r2SCAN gives Mo2IrB2 [P4/mbm] an electronic density of states N(E_F) with SO coupling of 0.38 per eV per atom.
r2SCAN predicts that Sc2MgCSb [P4/mmm] has an electronic density of states N(E_F) with SO coupling of 0.37 per eV per atom.
r2SCAN predicts that Y2Pd4AuGe3 [P-4m2] has an electronic density of states N(E_F) with SO coupling of 0.63 per eV per atom.
r2SCAN gives Sc9MgHf2 [P4/mmm] an electronic density of states N(E_F) with SO coupling of 1.11 per eV per atom and an atomization energy per atom with SOC of 4.07 eV atom⁻¹.
r2SCAN gives BaCdIO6 [P312] an electronic density of states N(E_F) with SO coupling of 0.63 per eV per atom.
r2SCAN gives Rb2PuO5 [P4/mmm] an electronic density of states N(E_F) with SO coupling of 0.40 per eV per atom.
r²SCAN+rVV10 predicts that Bi [Pmmn] has an electronic density of states N(E_F) with SO coupling of 0.17 per eV per atom.
r2SCAN gives Ta5Ru6Sn [P2/m] an electronic density of states N(E_F) with SO coupling of 0.54 per eV per atom.
r2SCAN gives Pd2CuAu [Fm-3m] an electronic density of states N(E_F) with SO coupling of 0.51 per eV per atom.
r2SCAN gives IrPdAl4 [C2/m] an electronic density of states N(E_F) with SO coupling of 0.19 per eV per atom.
r2SCAN predicts that Y3Pt4Si6 [P2_1/m] has an electronic density of states N(E_F) with SO coupling of 0.32 per eV per atom and an atomization energy per atom with SOC of 5.77 eV atom⁻¹.
r2SCAN predicts that In2Ga4Sn [Cmmm] has an electronic density of states N(E_F) with SO coupling of 0.41 per eV per atom.
r2SCAN predicts that DyCuPb [P6_3/mmc] has an electronic density of states N(E_F) with SO coupling of 0.32 per eV per atom.
r2SCAN predicts that VMn2Ir [Fm-3m] has an electronic density of states N(E_F) with SO coupling of 0.49 per eV per atom and an atomization energy per atom with SOC of 4.80 eV atom⁻¹.
r2SCAN predicts that Sc5Mg2Pd2Au [P4/mbm] has an electronic density of states N(E_F) with SO coupling of 0.58 per eV per atom.
r2SCAN predicts that HfRh2Sn2 [Pmmn] has an electronic density of states N(E_F) with SO coupling of 0.42 per eV per atom.